Computed values

We ran r2SCAN on Pr3AsSe2 (Immm) and found that its E_f is -2.06 eV/atom.
We ran r2SCAN on a (001) slab of O1 Ti2 Zr1 (Cmmm) and found that its specific surface energy is 2.35 J/m2.